| crystal | symmetry | system | theory | remark | result |
|---|---|---|---|---|---|
| α-SiO₂(0001) (quartz) with 9.7 geminal Si–OH groups per nm² | - | Zr atom (bonded to 4 Cl, and to 2 O of the surface) of intact adsorbed ZrCl4, adsorbed at a surface density of 0.70 × 10¹⁴ per cm² | PBEsol ΔSCF on r2SCAN+rVV10 geometries | its lab check passed, but had no case like this; its calibration, in a metal, may not carry over; less sure for a transition metal in a compound | Zr 3d5/2 core-electron binding energy (CEBE) from the adsorbate-free substrate's vacuum level on a scale anchored to one measured line 187.62 eV |
| O-site vacancy in the amorphous phase of InGaZnO₄ | - | mean over samples, Fermi level at the conduction band minimum, against ½O₂ | HSE06 hybrid DFT | a learned potential made the glass; not checked against measurements | defect formation energy at the lowest-energy site, q = +2 2.11 eV; defect formation energy at the lowest-energy site, q = 0 2.51 eV |
| native copper oxide modeled as Cu₂O(100) with 5.6 bridging OH nm⁻² | - | tricarbonyl(trimethylenemethane)ruthenium adsorbed on a full inhibitor layer of acetic acid (bound by AcOH + OH* → C2H3O2* + H2O; 5.6 per nm²), cell footprint 1.43 nm² | rev-vdW-DF2//r2SCAN+rVV10 | not checked against measurements | energy of molecular adsorption, with negative values meaning bound -0.37 eV |
| amorphous In-Ga-Zn oxide (In:Ga:Zn = 5:1:3) | - | In atom (bonded to 5 O; 3.59 Å from the defect) at an O vacancy holding one H (charge +1; as H on metal; the missing O was bonded to 3 In and 1 Ga; nearest metals Ga at 1.8 Å, In at 2.2 Å, In at 2.3 Å, In at 2.3 Å and In at 3.4 Å) | HSE06 on r2SCAN geometries | such values missed their lab check, which had only other elements; a learned potential made the glass | quadrupole coupling constant C_Q of ¹¹⁵In -368 MHz |
| one Na atom on suspended single-layer 1H-MoSe₂ with a vacancy cluster of one Mo plus three nearest-neighbour Se atoms, cut from the top face | - | as adsorbed, incident from above, supercell with 77 atoms in the sheet | r2SCAN+rVV10 | - | E_HOMO − E_vac (atom side) -4.82 eV; absolute LUMO level on the vacuum scale, atom side -4.28 eV |
| tetragonal TiAl₃ (titanium trialuminide) | I4/mmm, No. 139 | Hᵢ diffusion, at the top of the highest barrier on the 3D diffusion pathway, 3 Al neighboring H | r2SCAN meta-GGA | - | lower local-mode energy ħω_⊥ of hydrogen transverse to the path (frozen host) 105 meV; energy ħω of the higher of the two H modes transverse to the diffusion path (frozen lattice) 219 meV |
| isolated neutral S–Xe atom pair | - | lowest electronic state found, relative to the separated-atom limit | scalar-relativistic PBE0 | not checked against measurements | V(r = 0.6 Å) 928.7 eV; V(r = 0.7 Å) 561.7 eV; V(r = 0.8 Å) 357.4 eV; V(r = 0.9 Å) 240.1 eV; V(r = 1 Å) 164.9 eV; V(r = 1.1 Å) 113.7 eV |
| CH₃(ads) on CoSi(100), mixed Co–Si termination | - | 1.17 nm² of surface per periodic cell | rev-vdW-DF2 | the surface itself rearranges; lies above a mixture of thinner and denser layers in rev-vdW-DF2 | work function at a coverage of 12.8 per nm² 4.17 eV; average Bader charge per adsorbate at a coverage of 12.8 nm⁻² -0.45 e |
| Al(C₂H₅)I₂ adsorbed on the Al-terminated Al₃Ta(110) surface | - | - | RPBE//rev-vdW-DF2 | the same calculation in rev-vdW-DF2 missed its lab check | adsorption energy E_ads (negative = bound) -1.11 eV; formation energy referenced to solid Al and gas-phase CH₄, HI and H₂ -1.43 eV |
| pristine Pt(111) | - | one impact of a neutral 4 eV Xe atom, θ_i = 45° from the normal, impact parameters b_1 = 1.09 Å and b_2 = 1.00 Å (both top-layer Pt), T_s = 0 K | r2SCAN molecular dynamics | not checked against measurements; one trajectory, not a mean | substrate broken-bond count (final state) 0.00 |
| 2H-aluminum nitride | - | B on the Al site complexed with H in an interstitial position (B(Al)–Hᵢ), charge +1, Cs symmetry, local vibrational mode: the highest of 3, mainly a stretch of N-H | r2SCAN meta-GGA | - | anharmonic fundamental frequency in the independent-mode approximation 3391 cm-1; ν_anh(0→2) 6649 cm-1; anharmonic fundamental frequency with H replaced by D 2495 cm-1; frequency ratio r = ω_H/ω_D including anharmonicity 1.359; anharmonic frequency shift relative to the harmonic value -3.9 % |
| breakdown of RuO(OH) already adsorbed on ruthenium (0001) into RuO* and OH* | - | - | RPBE//rev-vdW-DF2 | - | reaction barrier measured from the adsorbed reactant 0.74 eV |